Computed values

Compound, Symmetry, Method, Remark, net spin moment [Bohr magnetons per atom]
rhombohedral Bi2Te3, #166, HSE06, -, 0.00
MgPd2, Cmcm, r²SCAN+rVV10, -, 0.00
rubidium vanadium oxide (Rb2VO3), #63, r²SCAN+U, the magnetic order is undecided, 0.17
orthorhombic perovskite LaO3Sc, -, r²SCAN+rVV10, -, 0.00
LaNbGe3, P63/mmc, r²SCAN+rVV10, -, 0.00
intermetallic NpNiRu, #74, r2SCAN, the magnetic order is undecided, 0.00
terbium osmium boride (Tb3OsB7), #63, r2SCAN, 4f moments left out, 0.00
strontium gallium silicide (Sr4GaSi3), #25, PBEsol, -, 0.00
intermetallic MnFe4, #69, r2SCAN, -, 0.00
vanadium molybdenum manganese boride (V2MoMnB4), #25, r2SCAN, -, 0.00
GeInS3, #148, HSE06, -, 0.00
AlSbTeZn, #160, r²SCAN+rVV10, -, 0.00
half-Heusler NiSnZr, -, r2SCAN, -, 0.00
Ag6Fe2Pb3S12Zn, #82, r2SCAN, the magnetic order is undecided, 0.34
Sr3Ge6O9N4, P3, r2SCAN, -, 0.00
mawsonite Cu6Fe2S8Sn, -, r2SCAN, -, 0.00
La2NiSi, Pmc21, r²SCAN+rVV10, -, 0.00
Hg2PSb3Sn2, #5, r²SCAN+rVV10, -, 0.00
As2O12S3, #14, HSE06+D3, -, 0.00
cerium platinum boride (CePt3B), #99, r2SCAN, the magnetic order is undecided, 0.18
CaSO3, R-3, r2SCAN, -, 0.00
intermetallic Cu3Zn4Ga, #187, r2SCAN, -, 0.00
C4O4Ru, #72, r²SCAN+rVV10, -, 0.00
Ca2BN, C2/m, r2SCAN, -, 0.00
zirconium iron silicide (ZrFe3Si2), #191, r2SCAN, -, 0.00
AsO10V3, #115, r²SCAN+U, -, 0.00
O2SbTi2, #139, r2SCAN, -, 0.00
iron nickel arsenide (FeNiAs), #6, r2SCAN, -, 0.00
intermetallic Y4IrAg, #216, r2SCAN, -, 0.00
BiLiO4Si, #62, HSE06, -, 0.00
intermetallic Ru5Rh3, #25, r²SCAN+rVV10, -, 0.00
bismuth indium sulfide (BiInS4), #10, r²SCAN+rVV10, -, 0.00